DFT results

| crystal | space group | system | functional | remark | principal ¹¹⁹Sn hyperfine value (smallest in size) [MHz] | principal ¹¹⁹Sn hyperfine value (middle in size) [MHz] | principal ¹¹⁹Sn hyperfine value (largest in size) [MHz] |
|---|---|---|---|---|---|---|---|
| cubic indium oxide | - | N-on-O substitution paired with a Sn-on-In substitution, charge +1, spin 1/2, on the In site with 6 O at a mean 2.18 Å, about C1 symmetry, nucleus: Sn with 5 O at 2.07 to 2.11 Å and 1 N at 2.12 Å, part of the defect, 2.12 Å from the atom with the most spin | HSE06 | the isotropic part lacks core polarization | 339 | 341 | 364 |
| quartz (silica) | No. 154 | Sn-on-Si substitution paired with interstitial Cu, charge +2, spin 1/2, about C1 symmetry, nucleus: Sn with 4 O at 1.86 to 2.00 Å, part of the defect, 2.98 Å from the atom with the most spin | HSE06 | the isotropic part lacks core polarization | 30.8 | 35.8 | 36.9 |
| zinc-blende indium phosphide | - | Sn-on-In substitution paired with a vacant P site, charge +1, spin 1/2, about Cs symmetry, nucleus: Sn with 3 P at 2.61 Å, part of the defect, 3.85 Å from the atom with the most spin | HSE06 | this charge is never the stable one; the isotropic part lacks core polarization | -5017 | -5022 | -5158 |